Calculated properties

Calculations on Ga on Al's site next to Li on Al's site in wurtzite AlN (P63mc) (charge 0, spin 1, about Cs symmetry, nucleus: Al with 4 N at 1.86 to 1.89 Å, 1.89 Å from the atom with the most spin, mean of 2 alike) with DD-PBE0 on HSE06 geometries (remark: the isotropic part lacks core polarization) yield an isotropic ²⁷Al hyperfine coupling a of -14.0 MHz and an axial ²⁷Al hyperfine coupling b (A∥ = a + 2b) of 0.62 MHz.